We ran DFT-HSE06 on the Zn interstitial (Znᵢ) in zinc-blende Si₀.₅Ge₀.₅ (an ordered alloy, net spin 0 μB at charge +2 and 1 μB at charge +1) (remark: such values missed their lab check) and found that its relaxation energy in charge state +2, from the equilibrium geometry of charge state +1 is 0.01 eV, its dimensionless Huang–Rhys coupling constant S for the defect relaxing in charge state +2 from its charge +1 geometry is 0.53, its effective phonon energy ħΩ in charge state +2, along the +2/+1 configuration coordinate is 26 meV, its relaxation energy in charge state +1, from the equilibrium geometry of charge state +2 is 0.01 eV, its dimensionless Huang–Rhys coupling constant S for the defect relaxing in charge state +1 from its charge +2 geometry is 0.53 and its effective phonon energy ħΩ in charge state +1, along the +2/+1 configuration coordinate is 25 meV.
When one Kr atom in Si₃₆O₇₅H₆ model of amorphous SiO₂ with a 1:6 OH-to-Si ratio (at one cell's bottleneck, in a ring of 9 Si and 9 O atoms, centred 2.09 Å from the nearest atom of the undisturbed glass, closest contact Kr to O 2.74 Å) is calculated with r2SCAN+rVV10 (remark: the glass is a bond-switching model), the hop length d over the migration barrier is 4.7 Å, the maximum net host-atom displacement Δr_max for the jump is 0.8 Å, the single-hop migration barrier from the shallower site (coarser settings) is 0.52 eV and the migration energy E_m for that individual jump from its deeper side, computed with coarser settings is 2.06 eV.
We ran rev-vdW-DF2 on r2SCAN+rVV10 geometries on the reaction Ga-O + H2 → Ga-H + H-O of one molecule with one Ga-O bond in a-InGaZnO₄ (at one 1.86 Å bond picked as typical, with the attacked Ga bonded to 4 O, and the leaving O to 2 Ga, 1 Zn and 1 In at angles of 83°, 98° and 116° to the bond) (remark: not checked against measurements; a learned potential made the glass; the search is unsure in glasses with a metal) and found that its pre-reactive complex energy relative to the separated reactants (free molecule and empty glass) is 1.04 eV.
We ran DFT (LDA) on antipolar orthorhombic (Pbca) Hf0.5Zr0.5O2 with Ce on 6.25% of the cation sites (clamped to the polar phase's (111) plane at +3% biaxial strain, in its own lowest orientation, one quasi-random Hf15Zr15Ce2O64 cell) (remark: not checked against measurements) and found that its smallest of the three pseudocubic lattice parameters is 5.077 Å, its intermediate pseudo-cubic cell parameter is 5.094 Å and its pseudocubic long-axis length is 5.267 Å.
When the reaction MoH2Cp2* → MoH2(Cp)* + (Cp)* on Mo(110) precovered with 1.7 (Cp) per nm² (1.75 nm² cell) is calculated with harmonic transition-state theory on rev-vdW-DF2 (remark: this method missed its lab check on clean surfaces' barriers; the barrier may be far too high, as the path may not begin at the reactant's lowest pose; may be too fast, as any rise to the separated fragments isn't counted), the base-10 logarithm of the forward reaction rate constant in s⁻¹ at 200 °C is 2.3, the base-10 logarithm of the forward reaction rate constant in s⁻¹ at 300 °C is 4.2, the base-10 logarithm of the forward reaction rate constant in s⁻¹ at 400 °C is 5.6 and the log10 of the reactive sticking probability at 300 °C, assuming no blocking by the layer is 0.0.
We ran r2SCAN+rVV10 on a Cl atom (in Cl3OW; bonded to W, and to Al and 2 Ru of the surface) of reacted WOCl4 (split into Cl3OW (on Al and Ru) and Cl (on Al and Ru)) on bare (110) face of RuAl (coverage 1.00 per nm²) (remark: other products may be lower) and found that its d_Cl-W is 2.87 Å, its Cl(adsorbate)-Al(surface) bond distance is 2.41 Å, its distance from Cl to the nearest surface Ru atom is 2.55 Å, its Cl-Ru bond length to surface (max) is 2.60 Å and its vertical distance above the highest heavy atom of the adsorbate-free surface is 2.0 Å.
We ran transition-state theory with Eckart tunneling on PW6B95-D3(BJ)//ωB97X-D3(BJ) on the gas-phase reaction Ru(tmm)(CO)2 + HOSiH2OSiH2OH → RuH(OSiH2OSiH2OH)(tmm)(CO)2 (second reactant: a molecular model of a pair of neighbouring silanols; surface modeled: silica; tmm: trimethylenemethane) (remark: not checked against measurements; in ωB97M-V at 300 °C it's limited by the product's own Gibbs energy, so only an upper bound; the pair has a much lower bound form, so the molecule may stay on the site instead; the new group bends back onto the metal, which a surface may not allow; a proton relay through the neighboring OH wasn't searched, and can be far lower; a species has a lower, rearranged form; needs a change of spin, so may be far slower; a species is a high-lying triplet, not what would really form) and found that its log10 of the singlet-channel high-pressure limiting rate coefficient in cm³ molecule⁻¹ s⁻¹ at 100 °C is -33.2, its log10 of the singlet-channel high-pressure limiting rate coefficient in cm³ molecule⁻¹ s⁻¹ at 200 °C is -29.4, its log10 of the singlet-channel high-pressure limiting rate coefficient in cm³ molecule⁻¹ s⁻¹ at 300 °C is -26.8 and its log10 of the singlet-channel high-pressure limiting rate coefficient in cm³ molecule⁻¹ s⁻¹ at 400 °C is -25.0.
When the removal of one surface atom as H2O(g) on amorphous SiO₂ with OH (rearranged, 1.4 HCl adsorbed per nm²) (1.45 nm² cell) is calculated with r2SCAN+rVV10 (remark: not checked against measurements; a rebuilt layer, which a real surface needn't reach; an upper bound; one patch of a glass that a learned potential made), the E_rem, lowest value among the sites found, any ligands sourced from the surface is 0.90 eV.
When P migration by the interstitial mechanism in beta-Si3N4 (P63/m) (path: the lowest for long-range travel along one line, charge +1) is calculated with DFT-PBEsol (remark: a rival form or path lies close; not checked against measurements), the pressure derivative of the migration barrier, dE_m/dP is -1.0 Å3, the slope of migration energy vs. tensile biaxial strain in the (001) plane is 8 meV/%, the minimum strain derivative of the migration barrier over orientations, uniaxial stress along [100] (tensile strain positive) is -26 meV/% and the (∂E_m/∂ε)_max over orientations, uniaxial stress along [100], tension positive is 17 meV/%.
We ran HSE06 on r2SCAN geometries on Cl-doped SnO₂ (P42/mnm, 1.56% of O sites substituted, 8.6×10²⁰ cm⁻³) (periodic array of neutral dopants, at the undoped r2SCAN lattice, site symmetry mm2, no spin-orbit coupling) (remark: this method missed its lab check; another form is close in energy, and other methods may prefer it) and found that its c-axis electron conductivity mass of the pristine host under equivalent rigid-band n-type doping is 0.316 m_e and its in-plane (⊥ c) electron optical mass for the rigid-band host at equal carrier concentration is 0.389 m_e.
When CH4 adsorbed on bare α-Al2O3(0001) (coverage 0.73 per nm², intact) is calculated with HSE06-D3//r2SCAN+rVV10, the adsorption energy E_ads (negative = exothermic) is -0.40 eV.
We ran HISS on carbon substituting for silicon with added hydrogen close to the interface of SiO₂ with the (0001) and (000-1) faces of 4H-SiC (0.8 Å into the 4H-SiC from interface 1, the Si face, (0001), of 4H-SiC against SiO2) (remark: one site in one model; the passivant doesn't stay bonded at the defect; includes a wider rearrangement of the stack; its depth differs with its charge; the same calculation in HSE06 missed its lab check) and found that its E(+3/+1) − E_V in terms of the 4H-SiC valence band edge is 0.24 eV.
We ran PBEsol + Boltzmann transport with a constant relaxation time on Rh₂Si (Pnma, no. 62) (r2SCAN structure, axes b < a < c) (remark: the same calculation in r2SCAN missed its lab check on Hall coefficients for a constant mean free path) and found that its initial slope dρ_H/dB of the ordinary Hall resistivity for B ∥ a at 295 K (negative if electron-like) is 0.815 ×10⁻¹⁰ m³/C, its weak-field ordinary Hall coefficient at 295 K with the magnetic field along the b axis is -2.50 ×10⁻¹⁰ m³/C, its weak-field ordinary Hall constant at 295 K for a c-axis field (positive if hole-like) is -2.96 ×10⁻¹⁰ m³/C and its orientation-averaged normal Hall coefficient at 295 K (low field, negative for n-type conduction) is -1.55 ×10⁻¹⁰ m³/C.
We ran ωB97M-V//ωB97X-D3(BJ) on the gas-phase DI channel e⁻ + TiF₃ → 2e⁻ + TiF₂⁺ + F (remark: not checked against measurements) and found that its 0 K thermochemical threshold energy is 14.13 eV.
When the etch step (*Si)2(*SiH)Si(OH) + HF(g) → (*Si)2SiF(OH) + *SiH2 (HF breaking the Si-Si dimer bond) on Si(100)-(2×1) slab fully H-capped at the dimers, one H per dimer atom (1.18 nm² cell) is calculated with ωB97M-V//r2SCAN+rVV10 with a CCSD(T) cluster correction (remark: not checked against measurements), the adsorption energy of the unreacted molecule (negative = exothermic) is -0.50 eV and the ΔE from the separated reactants to the product is -1.58 eV.
We ran r2SCAN on r2SCAN+rVV10 geometries on reacted Sn(NMe2)4 (turned into C8H25N4Sn (with H from the slab, on Hf and O)) on surface-hydroxylated m-HfO₂(-111) (2.3 OH_t and 2.3 OH_br per nm²) (coverage 0.76 per nm²) (remark: other products may be lower) and found that its adsorbate-induced vacuum level shift relative to the adsorbate-free surface is -0.99 eV.
When an O atom (bonded to 3 Ga at 1.83 to 1.95 Å) in a-In–Ga–Zn–O with cation ratio In:Ga:Zn = 1:2:1 (defect-free, quenched sample 3) is calculated with LAK on r2SCAN geometries (remark: such values missed their lab check; a learned potential made the glass), the ¹⁷O quadrupolar coupling constant C_Q is 6.63 MHz.
We ran LAK on r2SCAN geometries on an O atom (bonded to 4 In at 2.16 to 2.26 Å) in a-In–Ga–Zn–O with cation ratio In:Ga:Zn = 4:2:3 (defect-free, quenched sample 2) (remark: such values missed their lab check; a learned potential made the glass) and found that its ¹⁷O quadrupolar coupling constant C_Q is 2.25 MHz.
When a pair of neutral Mo and Ru atoms in vacuum (lowest electronic state found, spin-unrestricted) is calculated with scalar-relativistic ωB97M-V (remark: unlike r2SCAN's), the net number of unpaired spins at a separation of 0.45 Å is 2, the net number of unpaired spins at a separation of 0.5 Å is 2 and the net number of unpaired spins at a separation of 1.1 Å is 2.
We ran DFT (LDA) on wurtzite AlN co-doped with Mg (16.7% of cation sites) and Si (16.7% of cation sites) ((0001) film at -1% biaxial strain, one quasi-random Al32Mg8Si8N48 cell) (remark: the same calculation in r2SCAN+rVV10 missed its lab check) and found that its thickness-extensional coupling factor squared, k_t² is 5.9 %.
When a silicon–oxygen divacancy (VSi–VO) in Si₂N₂O (Cmc2₁, no. 36) (charge -3, spin 1/2, about C1 symmetry, nucleus: N with 3 Si at 1.72 to 1.76 Å, 1.76 Å from the atom with the most spin) is calculated with r2SCAN on HSE06 geometries, the ¹⁴N nuclear quadrupole coupling constant is -1.98 MHz and the N↑ − N↓ in the atom's Voronoi cell is 0.090 electrons.
When Rh-substituting P at the [001] symmetric tilt Σ5 (310) grain boundary in CsCl-type RhAl (one solute atom per 0.84 nm²) is calculated with DFT-r2SCAN (remark: not checked against measurements), the Rice-Wang strengthening energy per solute atom (positive = strengthening, negative = embrittling), solute in its most stable site on either fracture surface is -1.61 eV, the areal change in separation energy caused by the solute, for the most favorable site on either fracture surface is -0.31 J/m^2 and the solute segregation energy to the free surface of RhAl, substitutional bulk reference, most favourable site on either fracture surface (negative favours segregation) is -4.22 eV.
When an F atom (bonded to Ti, and to Rh of the surface; one of 3 alike) of intact adsorbed TiF4 on Rh(111) (clean surface) (coverage 1.01 per nm²) is calculated with RPBE ΔSCF on r2SCAN+rVV10 geometries (remark: not checked against measurements), the F 1s XPS chemical shift referenced to F bonded to Ti in the free TiF₄ molecule after addition of the adsorbate-free surface's work function is -4.24 eV.
When the N_O defect in a-In-Ga-Zn-O with a cation ratio of In:Ga:Zn = 3:1:1 (Fermi level at the conduction band minimum, against ½N2 and ½O2) is calculated with DFT-HSE06 (remark: a learned potential made the glass; not checked against measurements, and a related check on crystals missed; a single hole may be bound too weakly), the standard deviation of the formation energy over sites, charge state 0 is 0.28 eV.
When a surface O atom (bonded to 2 Si of the adsorbate; 1.3 Å above the adsorbate-free surface's top heavy atom) beside reacted Si2H6 (split into HOSi (with O from the slab, on Ir), 4 × H (on Ir) and SiH (on Ir and O)) on Ir(111)-(2×2)-O (θ = 1/4, fcc sites) (coverage 0.98 per nm²) is calculated with r2SCAN ΔSCF on r2SCAN+rVV10 geometries (remark: its lab check passed, but had no case like this; other products may be lower), the O 1s core-electron binding energy (CEBE) from E_F on a scale anchored to one measured line is 530.73 eV.
We ran DFT-r2SCAN on an Al atom inserted into amorphous Ni₅₀Zr₅₀ (relaxed from the largest voids, mean over sites) (remark: a learned potential made the glass) and found that its atoms-in-molecules (AIM) charge on Al at the saddle of the easiest diffusion jump is 0.49 e, its QTAIM atomic volume of Al at the saddle point of the hop with the smallest migration barrier is 14.0 Å3, its Al magnetic moment at the saddle point of the easiest hop is 0.0 Bohr magnetons and its d_min(Al–X), X = any atom, at the lowest-energy-barrier saddle point is 2.38 Å.
When Cu_i at the (10-10) IDB* in InN (P6₃mc, no. 186) (charge +1) is calculated with HSE06 on r2SCAN geometries (remark: not checked against measurements), the segregation energy for the most stable site in the planar fault, with negative values meaning binding is -0.656 eV.
When Ti(NH₂)F₄ adsorbed on the N/Ti-terminated TiN(100) surface is calculated with optB88-vdW//rev-vdW-DF2 (remark: the same calculation in rev-vdW-DF2 missed its lab check), the reaction energy to form it from solid titanium and gaseous HF, NH₃ and H₂ is -10.13 eV.
When a (101)-oriented TiO₂/SiO₂ superlattice in the rutile structure (1 and 1 cation planes in turn, stress-free, space group P21) is calculated with DFT (LDA) (remark: not checked against measurements), the calculated energy band gap is 1.59 eV.
We ran LAK on r2SCAN geometries on an O atom (bonded to 2 In and 1 Ga; 3.76 Å from the defect) at interstitial H (charge +1; as a hydroxyl; nearest metals Ga at 2.5 Å, In at 2.5 Å, In at 2.5 Å, Zn at 2.7 Å and In at 3.3 Å) in amorphous In-Ga-Zn oxide (In:Ga:Zn = 4:1:1) (remark: such values missed their lab check; a learned potential made the glass) and found that its ¹⁷O quadrupolar coupling constant C_Q is 4.12 MHz.
We ran r2SCAN+rVV10 on wurtzite AlN co-doped with Zn (16.7% of cation sites) and Hf (16.7% of cation sites) ((0001) film at -3% biaxial strain, one quasi-random Al32Zn8Hf8N48 cell, single domain) and found that its clamped-ion piezoelectric coefficient e33 is -0.77 C m⁻², its e33 (internal-strain contribution) is 2.17 C m⁻² and its frozen-ion elastic constant C33 is 469 GPa.
We ran LAK on r2SCAN geometries on a Ga atom (bonded to 5 O; 3.39 Å from the defect) at an O vacancy holding one H (charge -1; as H on metal; the missing O was bonded to 1 In, 2 Ga and 1 Zn; nearest metals Zn at 1.5 Å, Ga at 1.8 Å, Ga at 2.1 Å, Zn at 2.6 Å and In at 3.6 Å) in a-In–Ga–Zn–O with cation ratio In:Ga:Zn = 2:3:1 (remark: such values missed their lab check; a learned potential made the glass; metals trap two of the electrons, and in HSE06 such forms are almost never as stable as charge +1) and found that its ⁷¹Ga quadrupolar coupling constant C_Q is -28.8 MHz.